Computed values

Within PBEsol ΔSCF on r²SCAN+rVV10 geometries, a Si atom (bonded to 3 H and Si, and to O and Hf of the surface) of intact adsorbed Si2H6 on clean m-HfO2(001) (coverage 0.95 per nm²) (remark: not checked against measurements; the surface is metastable, as it has a lower form; at best metastable, as a reacted form is lower; a bond of the surface opens) is found to have a Si 2p3/2 core-level shift with respect to Si bound to 3 H and another Si in gaseous Si2H6 of 0.21 eV.
Within r²SCAN ΔSCF on r²SCAN+rVV10 geometries, a Si atom (in a molecule with no bond to the surface; bonded to 2 H and 2 N) of intact adsorbed SiH2(NEt2)2 on hydroxylated α-Al2O3(0001) slab carrying 15.3 bridging OH groups per square nanometer of surface (coverage 0.73 per nm²) (remark: not checked against measurements) is found to have a shift in Si 2p3/2 binding energy from Si bonded to 2 H and 2 N in gas-phase SiH2(NEt2)2 of -0.78 eV, an initial-state part of the Si 2p3/2 shift (relative to Si bonded to 2 H and 2 N in gaseous SiH2(NEt2)2) of -0.18 eV and a final-state (screening) part of the Si 2p3/2 shift (relative to Si bonded to 2 H and 2 N in gaseous SiH2(NEt2)2) of -0.60 eV.
A Si atom (bonded to 3 H and N) of intact adsorbed trisilylamine on hydroxylated wurtzite ZnO(0001) (5.6 bridging OH/nm²) (coverage 0.92 per nm²) was studied in HSE06 ΔSCF on r²SCAN+rVV10 geometries (remark: not checked against measurements; the slab has an unscreened polarization field; at best metastable, as a reacted form is lower; a bond of the surface opens), where its ΔEB(Si 2p3/2) relative to gaseous SiH3(NSi2H6) (reference Si bound to 3 H and N) equals -2.89 eV.
Within PBEsol ΔSCF on r²SCAN+rVV10 geometries, a Si atom (in C3H9Si; bonded to 3 C, and to N of the surface) of the adsorbed product of the step N-H* + SiMe3(NMe2) → N-SiMe3* + HNMe2 on θ-TaN(0001), with a full layer of NH in the places of the next N (coverage 1.12 per nm²) (remark: not checked against measurements; an idealized termination; the program warned about the relaxation's electronic state; the slab is probably too thin, so it may be 0.4 eV off; the product may have lower forms; the hole is probably overscreened in this small cell) is found to have a core-level Si 2p3/2 binding-energy shift (relative to Si bonded to N and 3 C in gaseous SiMe3(NMe2), after adding the adsorbate-free surface's work function) of -2.49 eV.
A Si atom (in ClSi; bonded to Cl, and to 4 W of the surface) of reacted SiCl2 (split into ClSi (on W) and Cl (on W)) on clean W(110) (coverage 0.88 per nm²) was studied in PBEsol ΔSCF on r²SCAN+rVV10 geometries (remark: not checked against measurements; other products may be lower), where its Si 2p3/2 BE shift from Si with 2 bonded Cl neighbors in SiCl2 vapor (WF of the adsorbate-free surface added) equals -4.84 eV.
Within HSE06 ΔSCF on r²SCAN+rVV10 geometries, a Si atom (in H8NSi3; bonded to 3 H and N; Si-N 1.84 Å) of reacted trisilylamine (split into H8NSi3 (on Ga and O) and H (on Ga)) on bare β-Ga2O3(010) (coverage 0.73 per nm²) (remark: not checked against measurements; the surface is metastable, as it has a lower form; other products may be lower) is found to have a ΔEB(Si 2p3/2) relative to gaseous SiH3(NSi2H6) (reference Si bound to 3 H and N) of 0.49 eV.
Within r²SCAN ΔSCF on r²SCAN+rVV10 geometries, a Si atom (in SiH; bonded to H, and to 3 Pd of the surface) of the adsorbed product of the step SiH4 → SiH3* + H* on bare Pd(111) (coverage 0.95 per nm²) (remark: not checked against measurements; the product may have lower forms) is found to have a Si 2p3/2 BE shift from Si with 4 bonded H neighbors in SiH4 vapor (WF of the adsorbate-free surface added) of -1.97 eV, an initial-state Si 2p3/2 binding energy shift (vs. Si bound to 4 H in gaseous SiH4, work function of the adsorbate-free surface added) of 1.87 eV and a final-state (FS) term of the Si 2p3/2 CLS (ref. Si bound to 4 H in SiH4 gas, adsorbate-free surface WF added) of -3.84 eV.
A Si atom (bonded to O and 3 C) of intact adsorbed SiMe3(OMe) on hydroxylated m-ZrO2(-111) at a bridging OH coverage of 4.5 nm⁻² (coverage 0.75 per nm²) was studied in HSE06 ΔSCF on r²SCAN+rVV10 geometries (remark: not checked against measurements; a bond of the surface opens), where its core-level Si 2p3/2 binding-energy shift (relative to Si bonded to O and 3 C in gaseous SiMe3(OMe)) equals -0.14 eV.
Within HSE06 ΔSCF on r²SCAN+rVV10 geometries, a Si atom (bonded to 2 H and 2 Cl, and to O of the surface) of intact adsorbed SiH2Cl2 on hydroxylated (111)-oriented MgO slab with 13.1 bridged OH groups per nm² (coverage 1.09 per nm²) (remark: not checked against measurements; at best metastable, as a reacted form is lower; a bond of the surface opens) is found to have a ΔBE(Si 2p3/2) vs. Si bonded to 2 H and 2 Cl in SiH2Cl2(g) of -3.95 eV.
A Si atom (in SiH2; bonded to 2 H, and to 3 Cu of the surface) of the adsorbed product of the step SiH2Cl* → SiH2* + Cl* (earlier: SiH2Cl2 dissociates at its bond to Cl) on clean Cu(111) (coverage 1.14 per nm²) was studied in r²SCAN ΔSCF on r²SCAN+rVV10 geometries (remark: not checked against measurements; the product may have lower forms), where its Si 2p3/2 CLS (reference: Si bonded to 2 H and 2 Cl in SiH2Cl2 gas, adsorbate-free surface WF added) equals -4.93 eV, its Si 2p3/2 initial-state CLS (vs. Si bonded to 2 H and 2 Cl in gas-phase SiH2Cl2, adsorbate-free surface work function added) equals -0.96 eV and its final-state (screening) part of the Si 2p3/2 shift (relative to Si bonded to 2 H and 2 Cl in gaseous SiH2Cl2, after adding the adsorbate-free surface's work function) equals -3.97 eV.
A Si atom (in H7NSi3; bonded to 3 H and N) of reacted trisilylamine (split into H7NSi3 (on N) and 2 × H (on Al)) on AlN(10-10) (clean surface) (coverage 1.08 per nm²) was studied in PBEsol ΔSCF on r²SCAN+rVV10 geometries (remark: not checked against measurements; other products may be lower), where its ΔEB(Si 2p3/2) relative to gaseous SiH3(NSi2H6) (reference Si bound to 3 H and N) equals -0.85 eV.
A Si atom (bonded to 3 H and N) of intact adsorbed SiH3(NiPr2) on bare GaN(10-10) (coverage 1.01 per nm²) was studied in r²SCAN ΔSCF on r²SCAN+rVV10 geometries (remark: not checked against measurements; at best metastable, as a reacted form is lower), where its ΔEB(Si 2p3/2) relative to gaseous SiH3(NiPr2) (reference Si bound to 3 H and N) equals 0.25 eV, its ground-state (initial-state) contribution to the Si 2p3/2 CLS relative to Si bonded to 3 H and N in gas-phase SiH3(NiPr2) equals 1.86 eV and its screening contribution to the Si 2p3/2 CLS relative to gas-phase SiH3(NiPr2) (Si bonded to 3 H and N) equals -1.61 eV.
Within HSE06 ΔSCF on r²SCAN+rVV10 geometries, a Si atom (in SiH3; bonded to 3 H, and to As of the surface) of the adsorbed product of the step SiH3(NiPr2) → SiH3* + NiPr2* on bare InAs(110) (coverage 0.64 per nm²) (remark: not checked against measurements; the product may have lower forms) is found to have a ΔEB(Si 2p3/2) relative to gaseous SiH3(NiPr2) (reference Si bound to 3 H and N) of -1.19 eV.
Within HSE06 ΔSCF on r²SCAN+rVV10 geometries, a Si atom (in C3H9Si; bonded to 3 C, and to O of the surface) of reacted SiHMe3 (split into C3H9Si (on O) and OH (with O from the slab, with no bond to the surface)) on Cu2O(111) (clean surface) (coverage 0.81 per nm²) (remark: not checked against measurements; another termination may be more stable; the surface is metastable, as it has a lower form; includes a rearrangement of the slab; other products may be lower) is found to have a core-level Si 2p3/2 binding-energy shift (relative to Si bonded to H and 3 C in gaseous SiHMe3) of 0.57 eV.
Within r²SCAN ΔSCF on r²SCAN+rVV10 geometries, a Si atom (bonded to 3 O and C) of intact adsorbed SiPh(OMe)3 on dried amorphous SiO2, with strained, exposed Si and 1.4 free OH per nm² (coverage 0.69 per nm²) (remark: not checked against measurements; one small patch, and a learned potential made the glass; the surface is metastable, as it has a lower form; at best metastable, as a reacted form is lower) is found to have a silicon 2p3/2 core-level binding-energy shift relative to Si bonded to 3 O and C in gaseous C6H5Si(OCH3)3 of 1.46 eV, an initial-state part of the Si 2p3/2 shift (relative to Si bonded to 3 O and C in gaseous SiPh(OMe)3) of 2.15 eV and a final-state (screening) part of the Si 2p3/2 shift (relative to Si bonded to 3 O and C in gaseous SiPh(OMe)3) of -0.69 eV.
A Si atom (in SiH3; bonded to 3 H, and to Au of the surface) of the adsorbed product of the step SiH4 → SiH3* + H* on bare Au(111) (coverage 0.86 per nm²) was studied in r²SCAN ΔSCF on r²SCAN+rVV10 geometries (remark: not checked against measurements; the real surface's full reconstruction is left out; the product may have lower forms), where its Si 2p3/2 BE shift from Si with 4 bonded H neighbors in SiH4 vapor (WF of the adsorbate-free surface added) equals -2.66 eV, its initial-state Si 2p3/2 binding energy shift (vs. Si bound to 4 H in gaseous SiH4, work function of the adsorbate-free surface added) equals 0.69 eV and its final-state (FS) term of the Si 2p3/2 CLS (ref. Si bound to 4 H in SiH4 gas, adsorbate-free surface WF added) equals -3.35 eV.
A Si atom (bonded to 2 H, and to 3 Co of the surface; one of 2 alike) of intact adsorbed Si2H6 on clean Co(0001) (coverage 1.19 per nm²) was studied in PBEsol ΔSCF on r²SCAN+rVV10 geometries (remark: not checked against measurements; partly dissociated, with a bond stretched by over 18%; at best metastable, as a reacted form is lower), where its Si 2p3/2 binding energy shift with respect to Si bound to 3 H and another Si in gaseous Si2H6 (adsorbate-free surface's work function added) equals -1.63 eV.